Crystal, System, Functional, Remark, Result
"rearranged form of amorphous HfO2 with F, then modified (O replaced by 2 F: 2.5 per nm²)", "recoil ejection of HfF4 from the surface, kick along the outward normal to the group HfF4 as a whole with ligands that it shared with its neighbours, which has 1 Hf-F, 1 Hf-O and 3 F-Hf bonds to the surface and whose Hf lies 1.86 Å below the highest atom, 1.19 nm² cell at 0 K", HSE06 on r2SCAN geometries, not checked against measurements; a learned potential made the glass, frozen-atom removal energy (to take neutral HfF4 far away with every atom frozen) 11.26 eV
"Si(110), with one H on each top Si atom, then modified (H replaced by F: 9.6 per nm²)", "recoil ejection of SiF from the surface, kick along the outward normal to the group SiF as a whole, which has 3 Si-Si bonds to the surface and whose Si lies 1.34 Å below the highest atom, 1.25 nm² cell at 0 K", RPBE on r2SCAN geometries, the same calculation in r2SCAN missed its lab check on differences between elements' cohesive energies, frozen-atom removal energy (to take neutral SiF far away with every atom frozen) 5.46 eV
"reconstructed amorphous SiO2 with OH, plus 4.1 HF per nm²", "recoil ejection of SiF2(OH) from the surface, kick along the outward normal to the group SiF2(OH) as a whole, which has 1 Si-O bond to the surface and whose Si lies 2.76 Å below the highest atom, 1.45 nm² cell at 0 K", RPBE on r2SCAN geometries, not checked against measurements; a learned potential made the glass, frozen-atom removal energy (to take neutral SiF2(OH) far away with every atom frozen) 6.27 eV